First-principles data

[DFT-r2SCAN] Sc4SnSe3 (space group Cmmm): elastic Debye temperature θD = 362.1 K
[DFT-r2SCAN] tetragonal CuV (space group P4/mmm, tetragonal): elastic Debye temperature θD = 390.9 K
[DFT-PBEsol] orthorhombic Sn2InPd4Sb (space group Pmm2, orthorhombic): elastic Debye temperature θD = 221.0 K
[DFT-PBEsol] Pb2MgSi2O7 (space group P-421m): elastic Debye temperature θD = 334.9 K
[DFT-PBEsol] AlB2-type TaB2 (space group P6/mmm): elastic Debye temperature θD = 659.9 K; vs experimental value: Debye temperature 545 K
[DFT-r2SCAN] hexagonal Ni2Au3Sr (space group P6/mmm, hexagonal): elastic Debye temperature θD = 254.8 K
[DFT-r2SCAN] rhombohedral PdBa2Te (space group R-3m, rhombohedral): elastic Debye temperature θD = 167.7 K
[PET-OMat-S (machine-learned potential)] trigonal GaNiAgSc (space group P-3m1, trigonal): elastic Debye temperature θD = 312.4 K